Calculated properties

When a defect pair of a substitutional boron atom and a substitutional tellurium atom in diamond cubic Si (charge 0, Cs but nearly C3v symmetry, local vibrational mode: the 2nd highest of 2) is calculated with r²SCAN, the fractional contribution of the defect's boron atom to the kinetic energy of the mode is 0.79, the fraction of the mode's kinetic energy on a Si atom 2.08 Å from the defect's B atom is 0.12, the higher of the kinetic energy distribution (KED) fractions for the 2 silicon atoms 2.07 Å from the defect's boron is 0.04, the kinetic energy fraction of the mode localized on the smaller contributor of the 2 Si neighbors at 2.07 Å from the defect B is 0.04 and the angle between ⟨111⟩ and the displacement of the defect B atom is 20 °.

When a defect pair of an aluminum atom occupying a gallium lattice site and an oxygen interstitial in Ga1 In1 O4 Zn1 (P2/m) (Ga and Zn ordered in rows, charge 0, Cs symmetry, local vibrational mode: the highest of 2, mainly a stretch of O-O) is calculated with r²SCAN, the squared amplitude of the normalized mass-weighted eigenvector on one O atom at a distance of 1.45 Å from the defect O is 0.53 and the fractional contribution of the defect's oxygen atom to the kinetic energy of the mode is 0.46.